ωB97M-V//ωB97X-D3(BJ) predicts that the pre-reaction complex of the gas-phase oxidative addition IrCl3 + CH3CH2I → Ir(C2H5)Cl3I (triplet) (remark: not checked against measurements; strong spin-orbit coupling is left out) has a H_rel (298 K, separated reactants as zero) of -113.9 kJ mol⁻¹. HSE06 gives Ge_Zr-Si_Zr in baddeleyite (zirconium dioxide) (charge -1, spin 1/2, about C1 symmetry, nucleus: O with 1 Ge at 1.82 Å and 2 Zr at 2.11 to 2.18 Å, 1.82 Å from the atom with the most spin) (remark: this charge is never the stable one) an isotropic ¹⁷O hyperfine constant A_iso of -47.0 MHz, an electron–nuclear dipolar coupling constant T for ¹⁷O (A∥ = A_iso + 2T) of -10.5 MHz, an electric quadrupole interaction constant eQV_zz/h of O-17 of -4.85 MHz, a quadrupolar asymmetry parameter ηQ of 0.33, a local spin population from Voronoi analysis of 0.062 electrons and a Ns↑ − Ns↓ in the atom's PAW sphere of 0.006 electrons. HSE06-D3(BJ)//r²SCAN+rVV10 predicts that the reaction Zr* + 4 F* + 4 SiH4(g) → Zr vacancy + ZrH4(g) + 4 SiH3F(g) at a top Zr atom (originally bonded to 6 F; already out on the surface, 6.4 Å from its lattice site) on fluorinated monoclinic ZrO2(-111), with 18.0 F per nm² (in a rebuilt form of the surface, 1.33 nm² cell) (remark: r2SCAN+rVV10 missed its lab check on which materials etch; the surface has many rebuilt forms, and lower ones may exist; the surface is metastable, as it has a lower form) has an overall reaction energy per removed atom of 7.40 eV. r²SCAN on r²SCAN+rVV10 geometries predicts that an F atom (in F5W; bonded to W, and to Ga of the surface) of the adsorbed product of the step WF6 → WF5* + F* on clean GaN(10-10) (coverage 1.01 per nm²) (remark: the product may have lower forms) has an initial-state Bader charge of F (no core hole) of -0.71 e, a Bader charge of F with the core hole (hole charge included) of -0.02 e and a core-hole-induced increase in the adsorbate's Bader electron count (overestimates CT) of 0.25. transition-state theory on rev-vdW-DF2//r²SCAN+rVV10 gives the reaction O-Ni(C5H5)* + H2S → O-Ni(SH)* + CpH (co-reactant's ligand exchange; following O-H* + NiCp2 → O-Ni(C5H5)* + CpH; the grafted Ni is bonded to one O of the surface) on hydroxylated (101) surface of α-cristobalite SiO2, 4.9 OH nm⁻², all single silanols (1.63 nm² cell) (remark: r2SCAN+rVV10 missed its lab check on barriers; a spin crossing wasn't calculated; the products lie above the transition state) a log₁₀ of the rate of crossing the barrier from the gas, per free site, in s⁻¹, at p = 1 Torr and T = 100 °C of -0.9, a log₁₀ of the rate of crossing the barrier from the gas, per free site, in s⁻¹, at p = 1 Torr and T = 200 °C of -0.4, a log₁₀ of the rate of crossing the barrier from the gas, per free site, in s⁻¹, at p = 1 Torr and T = 300 °C of -0.1, a log₁₀ of the rate of crossing the barrier from the gas, per free site, in s⁻¹, at p = 1 Torr and T = 400 °C of 0.1, a log10[k(100 °C)/s⁻¹], starting from the adsorbed state of 1.8 and a log10[k(200 °C)/s⁻¹], starting from the adsorbed state of 4.0. r²SCAN on HSE06 geometries predicts that N on O's site next to a vacancy of Al in theta-Al2O3 [C2/m] (charge -1, spin 1/2, on the Al site with 4 O at a mean 1.77 Å and the O site with 3 Al at a mean 1.79 Å, about C1 symmetry, nucleus: O with 4 Al at 1.90 to 1.95 Å, 2.59 Å from the atom with the most spin) (remark: this charge is never the stable one; in a test radical the isotropic part was over 25% off the all-electron value) has an isotropic ¹⁷O hyperfine constant A_iso of -10.5 MHz and an electron–nuclear dipolar coupling constant T for ¹⁷O (A∥ = A_iso + 2T) of -4.00 MHz. r2SCAN predicts that polar orthorhombic (Pca21) ZrO2 with La on 6.25% of the cation sites and compensating vacancies on 1.56% of the O sites ((001) film at -3% biaxial strain, one quasi-random Zr30La2O63 cell, lowest unconstrained path found for polarization reversal in 32 formula units) (remark: not checked against measurements; the path passes a structure below both polar states) has a ΔEsw (switching barrier) of 23.8 meV per formula unit. r2SCAN predicts that a Zn atom (bonded to 4 O; 3.07 Å from the defect) at an O vacancy holding two H (charge 0; as two H on metals; the missing O was bonded to 1 Ga and 3 Zn; nearest metals Ga at 1.6 Å, Zn at 2.1 Å, Zn at 2.2 Å, Zn at 3.0 Å and Zn at 3.5 Å) in a-Ga-Zn-O (cation ratio Ga:Zn = 1:5) (remark: such values missed their lab check; a learned potential made the glass; includes a lasting rearrangement of the glass) has a C_Q(⁶⁷Zn) of 16.2 MHz and a ηQ of 0.75. RPBE on rescaled rev-vdW-DF2 geometries predicts that hydrogen outdiffusion at the copper (100) surface (the most weakly bound atom of an adsorbed layer of 15.4 H atoms/nm² (9 per cell), with the others left on the surface, from its most stable site up to 2.15 Å deep to that on the surface) (remark: not checked against measurements; a host atom moved far off its site; metastable, as a structure with another adatom moved lies lower; the saddle leads to a state with another adatom moved) has an overall activation energy (no ZPE) of 0.43 eV. r²SCAN+rVV10 gives 2H-MoS2 (P63/mmc) with Tc on 4.17% of the Mo sites (7.7×10²⁰ cm⁻³) (bulk layered crystal, periodic array of neutral dopants, at the undoped r2SCAN+rVV10 lattice, site symmetry mm2) (remark: not checked against measurements; another form is close in energy, and other methods may prefer it) an average linear lattice strain if the cell were allowed to relax of -0.007 %, a c-axis strain εc for an unconstrained cell of -0.076 %, a relative linear expansion perpendicular to c expected on cell optimization of 0.028 %, a dopant-induced linear strain normalized to dopant density of -0.09 Å^3 and a calculated lattice-strain component of ΔEg upon doping of -0.005 eV. r²SCAN+rVV10//rev-vdW-DF2 gives the reaction Al(hfac)Cl* → Al(hfac)* + Cl* on Al/Cu-terminated η2-CuAl(001) (axes b < c < a) (hfac: hexafluoroacetylacetonate) (remark: this method puts whole depositions too far uphill) a reaction energy for separately adsorbed reactants and products of 0.73 eV. rev-vdW-DF2 gives the band of the scissor of BH2 bonded to two Si (one mode per cell) at the reacting site after the step B2H6(g) → BH3* + BH3(g) (at the two atoms of one dimer (bare Si and bare Si)) on Si0.25Ge0.75(001)-(2×1) with all other surface sites capped by H (2.5 nm² cell) (remark: not checked against measurements; the product may have lower forms) an integrated IR absorption intensity per cell, polarised along the surface normal of 13 km/mol.